Calculated properties

Ca2LuTaO6 in P4/mmm by r2SCAN+D3(BJ) (remark: doubtful) -> mean electron mass 0.48 m_e
Hf₂ZrPb₃O₉ in Cmmm, orthorhombic by mBJ (remark: doubtful) -> mean electron mass 0.37 m_e
Ta3VO10 in Pm, on the lattice of Ta3NbO10 by PBE+U -> mean electron mass 2.45 m_e
HfZrS4 in P2/m, +1% biaxial strain in the (100) plane by PBE+D3(BJ) (remark: doubtful) -> mean electron mass 0.60 m_e
ordered Sr₀.₅Ca₀.₅TiO₃ in Fm-3m, cubic by DFT (PBEsol) -> mean electron mass 0.53 m_e
PbTi2SnO6 in P4/mmm by DFT (PBEsol) (remark: doubtful) -> mean electron mass 0.66 m_e
As₂O₃ in P-3m1, trigonal by DFT (PBE) -> mean electron mass 0.30 m_e
IF₃ in Cmc2₁, orthorhombic, +3% shear deformation between [001] and [010] by revTPSS -> mean electron mass 2.89 m_e
SnPtS2Se2 in P2/m by PBE+D3(BJ) (remark: doubtful: the gap is so narrow that the bands may be inverted) -> mean electron mass 0.61 m_e
TiMg₂SiO₆ in R3, rhombohedral by PBEsol+U -> mean electron mass 2.07 m_e
double perovskite Cs2AgInF6 in Fm-3m by GLLB-SC -> mean electron mass 0.50 m_e
ZrGeSi₂O₈ in C2/m, monoclinic, P = 6 GPa by DFT (r2SCAN) -> mean electron mass 1.13 m_e
AlGaO₃ in R3m, rhombohedral by WC -> mean electron mass 0.32 m_e
Ge₂N₂O in Imm2, orthorhombic, under uniaxial strain of +3% in the [010] direction, other dimensions fixed by DFT (PBE) -> mean electron mass 0.33 m_e
SiC in P6₃/mmc, hexagonal, at the lattice parameters of GeC by rev-vdW-DF2 -> mean electron mass 0.14 m_e; vs measured: unstrained SiC (α, P63mc): electron mass 0.6 m_e (averaged effective mass)
YScSi2O7 in C2 by rVV10 -> mean electron mass 1.82 m_e
GaInO₃ in P6₃/mmc, hexagonal, (0001)-plane biaxial strain: +1.6%, cell clamped out of plane by DFT (r2SCAN) -> mean electron mass 0.21 m_e
NaO in Immm, orthorhombic by DFT (PBEsol) -> mean electron mass 0.76 m_e
ordered AlSe₀.₇₅S₀.₂₅ in P3m1, trigonal, at the lattice parameters of Ga₄Se₃S by r2SCAN+D3(BJ) -> mean electron mass 0.51 m_e
MgTa2O6 in P42/mnm, -1.6% uniaxial strain along [001] by DFT (PBEsol) (remark: doubtful: the k-points may have missed a band edge, or a crossing of bands) -> mean electron mass 1.28 m_e
ordered Mg₀.₂Zn₀.₈O in Cm, monoclinic, biaxially strained by -2% in the (100) plane by DFT (PBE) -> mean electron mass 0.19 m_e
SnCaCl₄ in P4/nmm, tetragonal, P = 1 GPa by GLLB-SC -> mean electron mass 0.74 m_e
anatase TiO₂ in I4₁/amd, tetragonal, biaxially strained by -1% in the (110) plane by DFT (PBEsol) -> mean electron mass 0.55 m_e; vs measured: unstrained TiO2 (anatase, I41/amd): electron mass 1 m_e (single crystal)
Au₃CsSe₂ in P-3m1, trigonal by DFT (PBEsol) -> mean electron mass 0.33 m_e